LaPd3S4 (Pm-3n), (221) surface by DFT (r2SCAN) → surface energy σ 0.9 J/m²
K2SiAs2(010) (#72) by DFT (r2SCAN) → E_vac − E_VBM 2.7 eV
SrY4Mg5 (#123) by DFT (r2SCAN) → crystal density 3.20 g cm⁻³, formation energy with respect to competing phases 14 meV/atom, cohesive energy per atom 2.78 eV per atom, DOS at EF 0.86 per eV per atom
chalcopyrite BeSnP2 by a thermal average over PBEsol's bands (fitted to HSE06's, with spin-orbit coupling) → hole conductivity effective mass (HSE06 bands) 0.412 m₀
Rb2LiTbCl6(111) (#225) by DFT (r2SCAN) (remark: may be polar) → surface energy σ 0.5 J/m²
Tm2GeTe (#166) by hybrid DFT (HSE06) (remark: 4f levels left out) → calculated energy gap 0.0 eV
CsTeSe3 (#14) by G0W0@r²SCAN, with spin-orbit coupling where it matters, at 300 K → G0W0 electron density-of-states effective mass 1.07 m₀
cubic barium stannate (#221), wavelength: 266, thickness: 1000, diameter: 30, bias: 2, gap: G0W0, bands: semilocal by a photodiode's simulation (drift-diffusion, with G0W0's gap and AMSET on r²SCAN's bands) → photodetector bandwidth 16.19 GHz, photodiode quantum efficiency (QE) at 266 nm 100 %, η × f_3dB 16.18 GHz, photocurrent density at saturation 3157.6 A/cm²